Simulation summary

Q: What does rev-vdW-DF2 give for the band of the Si-O stretch of OH bonded to Si (mixed with the bend of OH bonded to Si; motion of the slab's own bonds; the lower in wavenumber of 2 such; one mode per cell) at the reacting site after the step O-HfCl3* + iPrOH → O-HfCl2(OiPr)* + HCl (earlier: HfCl4 binds at O-H and loses Cl as HCl) on α-cristobalite SiO2(101) with a single-silanol density of 4.9 nm⁻² (in-plane cell area of 1.6 nm²) (remark: not checked against measurements; the product may have lower forms)?
A: The infrared intensity (per cell, field normal to the surface) is 63 km/mol.